Calculated properties

Calculations on a surface Hf atom (bonded to 6 O, and to O of the adsorbate; 1.9 Å below the adsorbate-free surface's top heavy atom) beside intact adsorbed RuO4 on hydroxylated monoclinic (1̄11) HfO₂ with surface densities of 2.3 × 10¹⁴ cm⁻² terminal OH, 2.3 × 10¹⁴ cm⁻² bridging OH and 2.3 × 10¹⁴ cm⁻² H₂O (coverage 0.76 per nm²) with PBEsol ΔSCF on r²SCAN+rVV10 geometries (remark: its lab check passed, but had no case like this; its calibration, in a metal, may not carry over; a bond of the surface opens; less sure for a transition metal in a compound) yield a Hf 4f7/2 BE (vs. E_vac of the adsorbate-free surface, one-point calibration to experiment) of 20.58 eV. With PBEsol ΔSCF on r²SCAN+rVV10 geometries, we obtain for a Hf atom (in a molecule with no bond to the surface; bonded to O and 11 C) of intact adsorbed Hf(MeCp)2Me(OMe) on α-cristobalite SiO2(101) with 2.4 OSiMe3 and 2.4 OH per nm² (coverage 0.61 per nm²) (remark: its lab check passed, but had no case like this; one of several forms of this termination; its calibration, in a metal, may not carry over; less sure for a transition metal in a compound) a Hf 4f7/2 BE (vs. E_vac of the adsorbate-free surface, one-point calibration to experiment) of 19.86 eV.